DFT results

Calculations on Zn on La's site in hexagonal La2O3 (P-3m1) (charge 0, spin 1/2, about Cs symmetry, nucleus: La with 7 O at 2.31 to 2.70 Å, 2.7 Å from the atom with the most spin) with hybrid DFT (HSE06) (remark: a lower, rearranged state exists; the isotropic part lacks core polarization) yield a ¹³⁹La Fermi contact hyperfine coupling of -6.28 MHz and an axial component T of the ¹³⁹La A-tensor (A∥ = a_iso + 2T) of 24.9 MHz.